Calculated properties

crystal & symmetry & case & method & distance between I and its nearest neighbor Sb in the +1 charge state [angstrom] & I displacement from the ideal lattice site, charge state +1 [angstrom] & distance between I and its nearest neighbor Sb in the -1 charge state [angstrom] & I displacement from the ideal lattice site, charge state -1 [angstrom] \\
\hline
stibnite Sb2S3 & Pnma & I on S's site, on the 4c site with 3 Sb neighbours at a mean 2.63 Å & r2SCAN+rVV10 & 3.07 & 0.34 & 3.07 & 0.32 \\